Crystal  Space group  Method  Result
Fe₃Ni₇  C2/m  r2SCAN  ΔE_f -0.1 eV atom⁻¹
AcMoO₈P₂  P-3  r2SCAN+U shifted to the HSE06 gap  direct absorption edge (α = 1 μm⁻¹) 5.16 eV; calculated absorption edge offset above E_g 1.19 eV; direct absorption edge (α = 10 μm⁻¹) 6.50 eV; α_dir(589 nm) 0.00 per μm; η_max of an ideal 0.5 μm thick solar cell (direct transitions only) 0.0 %